When TiMoN2 (titanium molybdenum nitride) in No. 194 is calculated with r2SCAN, the modulus of rigidity is 138 GPa and the elastic modulus is 363 GPa.
When NdSiSe3 in P21/c is calculated with r²SCAN+rVV10, the formation energy is -1.37 eV/atom.